First-principles data

Crystal & Space group & Theory & Density of states within about 0.4 eV of the Fermi energy [states/eV per atom] & Spin polarization near EF [%] & Largest atomic spin magnetic moment [μ_B] \\
\hline
CuIn2O4 & Fd-3m & r2SCAN meta-GGA & 0.444 & -96.55 & 0.640 \\